At the r²SCAN level, neutral interstitial helium (He_{i}) in Ga4PtRu2 in I4/mmm, tetragonal (relative to the pure elements, supercell of 28 atoms) shows a formation energy of 1.25 eV.